Calculated properties

When Sc2InN3 (Pmmm) is calculated with PET-OMAD-S (machine-learned potential), the volume is 11.6 Å³ per atom.
When NaInSe2 (P-3m1) ((0001) in-plane biaxial strain of -3%) is calculated with r2SCAN+rVV10, the E_strain is 17.23 meV/atom and the mean in-plane stress (negative in compression) is -4.058 GPa.
When SiH3I (Pmn21) is calculated with LDA, the lowest optical phonon frequency at Γ (imaginary shown as negative) is 42.06 cm⁻¹.
We ran PBEsol+DMFT on WC-type ruthenium monoboride ((10-10) in-plane biaxial strain of -1%) and found that its largest screened d-shell local moment in the paramagnetic phase is 0.074 μB, its maximum equal-time d-shell moment is 1.505 μB and its quasiparticle mass renormalization is 1.126.
When LaNiPdAs2 (I-4m2) (+1.5% biaxial strain in the (110) plane) is calculated with rMS-RPBEl, the density of states N(E) averaged over approximately EF ± 0.2 eV is 0.421 states/eV per atom, the E_strain is 3.507 meV/atom and the mean in-plane stress (negative in compression) is 1.990 GPa.
We ran PBE0 on cubic cesium calcium bromide and found that its computed Eg is 6.40 eV.
We ran optPBE-vdW on KRb2P (Fm-3m) and found that its volume is 35.4 Å³ per atom.
We ran EAM (force field) on Ta5W (P-3m1) (under 8 GPa pressure) (remark: without LO-TO splitting) and found that its maximum zone-center phonon frequency (no LO-TO splitting) is 174 cm⁻¹.